Computed values

| formula | space group | functional | result |
|---|---|---|---|
| EuFMnSb | P4/nmm | DFT (r2SCAN) | mean on-site interatomic force constant (IFC) for Eu 79 N/m; mean on-site interatomic force constant (IFC) for Mn 92 N/m; mean on-site interatomic force constant (IFC) for Sb 115 N/m; mean on-site interatomic force constant (IFC) for F 59 N/m |
| Cr₂In₂MnS₆ | C2/m | DFT (r2SCAN) | mean on-site interatomic force constant (IFC) for Mn 76 N/m; mean on-site interatomic force constant (IFC) for In 82 N/m; mean on-site interatomic force constant (IFC) for Cr 138 N/m; mean on-site interatomic force constant (IFC) for S 95 N/m |
| Ba₃OSb₂ | Pbam | r²SCAN+rVV10 | mean on-site interatomic force constant (IFC) for Ba 70 N/m; mean on-site interatomic force constant (IFC) for Sb 74 N/m; mean on-site interatomic force constant (IFC) for O 68 N/m |
| Zr4ON3 | Cmmm | DFT (r2SCAN) | mean on-site interatomic force constant (IFC) for Zr 214 N/m; mean on-site interatomic force constant (IFC) for O 112 N/m; mean on-site interatomic force constant (IFC) for N 196 N/m |
| ordered NiSe₀.₅S₀.₅ | Cmm2 | DFT (r2SCAN) | mean on-site interatomic force constant (IFC) for Ni 135 N/m; mean on-site interatomic force constant (IFC) for Se 131 N/m; mean on-site interatomic force constant (IFC) for S 153 N/m |
| gadolinium zirconate (Gd₂Zr₂O₇) | C2/m | DFT (r2SCAN) | mean on-site interatomic force constant (IFC) for Gd 231 N/m; mean on-site interatomic force constant (IFC) for Zr 459 N/m; mean on-site interatomic force constant (IFC) for O 189 N/m |
| Sc2GeSe | R-3m | DFT (r2SCAN) | mean on-site interatomic force constant (IFC) for Sc 108 N/m; mean on-site interatomic force constant (IFC) for Ge 142 N/m; mean on-site interatomic force constant (IFC) for Se 100 N/m |
| YPSe2S2 | P-1 | r²SCAN+rVV10 | mean on-site interatomic force constant (IFC) for Y 126 N/m; mean on-site interatomic force constant (IFC) for P 338 N/m; mean on-site interatomic force constant (IFC) for Se 128 N/m; mean on-site interatomic force constant (IFC) for S 151 N/m |
| N₄TaTi₃ | Pm3̄m | DFT (r2SCAN) | mean on-site interatomic force constant (IFC) for Ti 158 N/m; mean on-site interatomic force constant (IFC) for Ta 232 N/m; mean on-site interatomic force constant (IFC) for N 235 N/m |
| sulvanite-type copper tantalum selenide | - | DFT (r2SCAN) | mean on-site interatomic force constant (IFC) for Cu 75 N/m; mean on-site interatomic force constant (IFC) for Ta 366 N/m; mean on-site interatomic force constant (IFC) for Se 151 N/m |
| Sr(OH)Cl | P63mc | DFT (r2SCAN) | mean on-site interatomic force constant (IFC) for Sr 110 N/m; mean on-site interatomic force constant (IFC) for O 340 N/m; mean on-site interatomic force constant (IFC) for H 280 N/m; mean on-site interatomic force constant (IFC) for Cl 45 N/m |
| BiCa₄OSb | I4mm | r²SCAN+rVV10 | mean on-site interatomic force constant (IFC) for Ca 82 N/m; mean on-site interatomic force constant (IFC) for Bi 80 N/m; mean on-site interatomic force constant (IFC) for Sb 86 N/m; mean on-site interatomic force constant (IFC) for O 99 N/m |